Computed values

| crystal | theory | transition-state imaginary wavenumber (magnitude) [1/cm] | r‡(Sb···H), breaking [Å] | r‡(Sb···O), breaking [Å] | length of the incipient O-H bond at the first-order saddle point [Å] |
|---|---|---|---|---|---|
| the gas-phase reaction SbH2(OtBu) → SbH + tBuOH | PBE0-D3(BJ) | 1534 | 1.824 | 2.161 | 1.345 |